1. LuI₃ [P6₃/m, #176]: r²SCAN+D4 computed minimum direct band gap 2.793 eV [measured: LuI3 (R-3): band gap = 4.2 eV]
2. Y₂GaAlN₄ [C2/m, #12], ε_[010] = -0.5%, uniaxial: MS2 computed minimum direct band gap 1.935 eV
3. CdGaSbS [R3m, #160]: r²SCANh computed minimum direct band gap 0.983 eV
4. Sr5CaO6 [C2/m], -1% biaxial strain in the (010) plane: DFT (LDA) computed minimum direct band gap 3.228 eV
5. Cs₃RbOI₂ [Immm, #71], biaxially strained by +2% in the (001) plane, cell otherwise fixed: DFT-HSE06 computed minimum direct band gap 2.024 eV, strain-induced change in total energy 2.648 meV/atom, average in-plane stress (tensile positive) 0.444 GPa
6. Na₂UF₈ [I4/mmm, #139]: DFT-HSE06 computed minimum direct band gap 4.883 eV, mh* (harmonic average over directions) 4.234 m0
7. C18H14O2S2 [P-1]: sX-LDA computed minimum direct band gap 1.361 eV
8. BeCd₃S₂Se₂ [R3m, #160]: DFT-r2SCAN computed minimum direct band gap 1.315 eV
9. Sn₃Pt₂S₁₀ [P-3m1, #164]: DFT-r2SCAN computed minimum direct band gap 1.436 eV
10. BaSrScSbO₆ [R3, #146]: QSGW computed minimum direct band gap 7.136 eV
11. KBrI₆ [R-3m, #166]: DFT-HSE06 computed minimum direct band gap 2.017 eV
12. HfTiO₄ [P-42₁m, #113]: DFT-HSE06 computed minimum direct band gap 4.028 eV
13. NaHgSe [C2/m]: TASK computed minimum direct band gap 2.581 eV
14. Pb2ScBiO6 [Fm-3m]: MS2 computed minimum direct band gap 2.483 eV
15. AgAlClBr₃ [P1, #1]: DD-r²SCANH computed minimum direct band gap 6.297 eV
16. PbBi2S4 [R-3m]: DFT-HSE06 computed minimum direct band gap 1.360 eV, mh* (harmonic average over directions) 0.619 m0
17. Rb₃Cs₃Cd₆AsP₅ [P31m, #157], ε_[1-100] = -1.5%, uniaxial: DFT-HSE06 computed minimum direct band gap 0.810 eV, strain-induced change in total energy 1.994 meV/atom, uniaxial stress (+ tensile, − compressive) -1.109 GPa
18. WMoO4 [Amm2]: DFT (LDA) computed minimum direct band gap 1.283 eV
19. NaLiGeTeO6 [R3], +1% biaxial strain in the (0001) plane: DFT-r2SCAN computed minimum direct band gap 3.945 eV
20. PbCd2STe2 [Imm2], +0.5% biaxial strain in the (001) plane: DD-PBE0 computed minimum direct band gap 1.844 eV
21. K₂Li₄SbAs [Pmm2, #25], ε_biax = +1.5% in the (001) plane: DD-r²SCANH computed minimum direct band gap 1.833 eV, median ħω of optical transitions 4.621 eV
22. Ba₂PbO₂S₂ [P2₁/m, #11], same cell size and shape as Ba₂GeO₂S₂: DFT-HSE06 computed minimum direct band gap 2.190 eV
23. C3H9ClSi [P21/m]: HSE06+D3 computed minimum direct band gap 7.240 eV
24. C4H10Se [P1]: optB88-vdW computed minimum direct band gap 3.473 eV